Calculated properties

At the HSE level, Ga on Si's site next to vanadium (V, which isn't a vacancy) on Si's site in 4H-SiC (P63mc) (in its lowest form at each charge) (remark: the pair may not be bound; not checked against measurements) shows a defect level E(-1/-2) − E_v, hydrostatic strain with ΔV/V₀ = -1.5% of 2.656 eV, a defect level E(-1/-2) − E_v, hydrostatic strain with ΔV/V₀ = +1.5% of 2.535 eV, an ε(-1/-2) − E_VBM at -2% biaxial (001) strain of 2.670 eV, an ε(-1/-2) − E_VBM at +2% biaxial (001) strain of 2.349 eV, a CTL (-1/-2) from the valence band edge at -1% strain, [100] uniaxial loading, most favourable orientation of 2.567 eV and a CTL (-1/-2) from the valence band edge at +1% strain, [100] uniaxial loading, most favourable orientation of 2.533 eV.
According to HSE, the complex formed by gallium substituting for silicon and aluminum substituting for silicon in quartz (silica) (P3_221) (in its lowest form at each charge) (remark: the pair may not be bound; the supercell may bias an open shell's anisotropy; not checked against measurements) has a defect level E(-1/-2) − E_v, hydrostatic strain with ΔV/V₀ = -1.5% of 3.376 eV, a defect level E(-1/-2) − E_v, hydrostatic strain with ΔV/V₀ = +1.5% of 3.390 eV, an ε(-1/-2) − E_VBM at -2% biaxial (001) strain of 3.382 eV, an ε(-1/-2) − E_VBM at +2% biaxial (001) strain of 3.383 eV, a CTL (-1/-2) from the valence band edge at -1% strain, [100] uniaxial loading, most favourable orientation of 3.381 eV and a CTL (-1/-2) from the valence band edge at +1% strain, [100] uniaxial loading, most favourable orientation of 3.374 eV.
According to HSE, Al on Si's site next to P on Si's site in Si2N2O (Cmc21) (in its lowest form at each charge) (remark: the supercell may bias an open shell's anisotropy; not checked against measurements) has a defect level E(+1/0) − E_v, hydrostatic strain with ΔV/V₀ = -1.5% of 0.231 eV, a defect level E(+1/0) − E_v, hydrostatic strain with ΔV/V₀ = +1.5% of 0.174 eV, an ε(+1/0) − E_VBM at -2% biaxial (001) strain of 0.333 eV, an ε(+1/0) − E_VBM at +2% biaxial (001) strain of 0.141 eV, a (+1/0) charge transition level above the VBM at -1% strain under uniaxial stress along [100] of 0.219 eV and a (+1/0) charge transition level above the VBM at +1% strain under uniaxial stress along [100] of 0.181 eV.
At the HSE level, Au on Si's site next to interstitial Li in diamond cubic Si (Fd-3m) (in its lowest form at each charge) (remark: the spin is unsure) shows a defect level E(+1/0) − E_v, hydrostatic strain with ΔV/V₀ = -1.5% of 0.254 eV, a defect level E(+1/0) − E_v, hydrostatic strain with ΔV/V₀ = +1.5% of 0.271 eV, an ε(+1/0) − E_VBM at -2% (001) biaxial strain, lowest-energy orientation of 0.051 eV, an ε(+1/0) − E_VBM at +2% (001) biaxial strain, lowest-energy orientation of 0.050 eV, a CTL (+1/0) from the valence band edge at -1% strain, [110] uniaxial loading, most favourable orientation of 0.157 eV and a CTL (+1/0) from the valence band edge at +1% strain, [110] uniaxial loading, most favourable orientation of 0.174 eV.
According to HSE, the complex formed by silicon substituting for lanthanum and nitrogen substituting for oxygen in A-type lanthanum oxide (in its lowest form at each charge) (remark: its two charges lie on unlike sites or axes; not checked against measurements) has a defect level E(0/-2) − E_v, hydrostatic strain with ΔV/V₀ = -1.5% of 4.839 eV, a defect level E(0/-2) − E_v, hydrostatic strain with ΔV/V₀ = +1.5% of 4.737 eV, an ε(0/-2) − E_VBM at -2% biaxial (001) strain of 5.021 eV, an ε(0/-2) − E_VBM at +2% biaxial (001) strain of 4.459 eV, a CTL (0/-2) from the valence band edge at -1% strain, [100] uniaxial loading, most favourable orientation of 4.768 eV and a CTL (0/-2) from the valence band edge at +1% strain, [100] uniaxial loading, most favourable orientation of 4.745 eV.
At the HSE level, vanadium substituting for aluminum in α-alumina (in its lowest form at each charge) (remark: the supercell may bias an open shell's anisotropy; not checked against measurements) shows a defect level E(0/-1) − E_v, hydrostatic strain with ΔV/V₀ = -1.5% of 5.176 eV, a defect level E(0/-1) − E_v, hydrostatic strain with ΔV/V₀ = +1.5% of 5.038 eV, an ε(0/-1) − E_VBM at -2% biaxial (001) strain of 5.195 eV, an ε(0/-1) − E_VBM at +2% biaxial (001) strain of 4.785 eV, a CTL (0/-1) from the valence band edge at -1% strain, [100] uniaxial loading, most favourable orientation of 5.123 eV and a CTL (0/-1) from the valence band edge at +1% strain, [100] uniaxial loading, most favourable orientation of 5.051 eV.
At the HSE level, Hf on Y's site next to a vacancy of O in cubic Y2O3 (Ia-3) (in its lowest form at each charge) (remark: the supercell may bias an open shell's anisotropy; not checked against measurements) shows a defect level E(+1/0) − E_v, hydrostatic strain with ΔV/V₀ = -1.5% of 5.089 eV, a defect level E(+1/0) − E_v, hydrostatic strain with ΔV/V₀ = +1.5% of 5.044 eV, an ε(+1/0) − E_VBM at -2% (001) biaxial strain, lowest-energy orientation of 5.056 eV, an ε(+1/0) − E_VBM at +2% (001) biaxial strain, lowest-energy orientation of 4.994 eV, a CTL (+1/0) from the valence band edge at -1% strain, [110] uniaxial loading, most favourable orientation of 5.062 eV and a CTL (+1/0) from the valence band edge at +1% strain, [110] uniaxial loading, most favourable orientation of 5.051 eV.
At the HSE level, Hf on Ga's site next to N on O's site in β-Ga2O3 (C2/m) (in its lowest form at each charge) (remark: the pair may not be bound; the supercell may bias an open shell's anisotropy; its two charges lie on unlike sites or axes; not checked against measurements) shows a defect level E(+1/0) − E_v, hydrostatic strain with ΔV/V₀ = -1.5% of 1.706 eV, a defect level E(+1/0) − E_v, hydrostatic strain with ΔV/V₀ = +1.5% of 1.696 eV, an ε(+1/0) − E_VBM at -2% biaxial (001) strain of 1.646 eV, an ε(+1/0) − E_VBM at +2% biaxial (001) strain of 1.674 eV, a (+1/0) charge transition level above the VBM at -1% strain under uniaxial stress along [100] of 1.688 eV and a (+1/0) charge transition level above the VBM at +1% strain under uniaxial stress along [100] of 1.711 eV.
According to HSE, rhodium at an interstitial site in zincblende gallium arsenide (in its lowest form at each charge) has a defect level E(0/-1) − E_v, hydrostatic strain with ΔV/V₀ = -1.5% of 1.037 eV, a defect level E(0/-1) − E_v, hydrostatic strain with ΔV/V₀ = +1.5% of 1.018 eV, an ε(0/-1) − E_VBM at -2% (001) biaxial strain, lowest-energy orientation of 1.081 eV, an ε(0/-1) − E_VBM at +2% (001) biaxial strain, lowest-energy orientation of 0.938 eV, a CTL (0/-1) from the valence band edge at -1% strain, [110] uniaxial loading, most favourable orientation of 1.012 eV and a CTL (0/-1) from the valence band edge at +1% strain, [110] uniaxial loading, most favourable orientation of 1.002 eV.
According to HSE, the complex formed by carbon substituting for nitrogen and carbon substituting for nitrogen in wurtzite aluminum nitride (P6_3mc) (in its lowest form at each charge) (remark: the spin is unsure; not checked against measurements) has a defect level E(+2/0) − E_v, hydrostatic strain with ΔV/V₀ = -1.5% of 1.364 eV, a defect level E(+2/0) − E_v, hydrostatic strain with ΔV/V₀ = +1.5% of 1.488 eV, an ε(+2/0) − E_VBM at -2% biaxial (001) strain of 1.615 eV, an ε(+2/0) − E_VBM at +2% biaxial (001) strain of 1.297 eV, a CTL (+2/0) from the valence band edge at -1% strain, [100] uniaxial loading, most favourable orientation of 1.473 eV and a CTL (+2/0) from the valence band edge at +1% strain, [100] uniaxial loading, most favourable orientation of 1.399 eV.
According to HSE, N on O's site next to a vacancy of O in HfSiO4 (I41/amd) (in its lowest form at each charge) (remark: the supercell may bias an open shell's anisotropy; its two charges lie on unlike sites or axes; not checked against measurements) has a defect level E(+2/+1) − E_v, hydrostatic strain with ΔV/V₀ = -1.5% of 1.885 eV, a defect level E(+2/+1) − E_v, hydrostatic strain with ΔV/V₀ = +1.5% of 1.969 eV, an ε(+2/+1) − E_VBM at -2% biaxial (001) strain of 1.804 eV, an ε(+2/+1) − E_VBM at +2% biaxial (001) strain of 2.002 eV, a CTL (+2/+1) from the valence band edge at -1% strain, [100] uniaxial loading, most favourable orientation of 1.957 eV and a CTL (+2/+1) from the valence band edge at +1% strain, [100] uniaxial loading, most favourable orientation of 2.003 eV.
At the HSE level, the complex formed by silicon substituting for aluminum and oxygen substituting for arsenic in zincblende aluminum arsenide (in its lowest form at each charge) (remark: the pair may not be bound; not checked against measurements) shows a defect level E(+2/+1) − E_v, hydrostatic strain with ΔV/V₀ = -1.5% of 0.203 eV, a defect level E(+2/+1) − E_v, hydrostatic strain with ΔV/V₀ = +1.5% of 0.449 eV, an ε(+2/+1) − E_VBM at -2% (001) biaxial strain, lowest-energy orientation of 0.237 eV, an ε(+2/+1) − E_VBM at +2% (001) biaxial strain, lowest-energy orientation of 0.453 eV, a CTL (+2/+1) from the valence band edge at -1% strain, [110] uniaxial loading, most favourable orientation of 0.255 eV and a CTL (+2/+1) from the valence band edge at +1% strain, [110] uniaxial loading, most favourable orientation of 0.306 eV.